When Mn4GaAl3 [Pmmm] (spins ferromagnetic) is calculated with WC, the net magnetic moment μ is 1.2 Bohr magnetons per atom.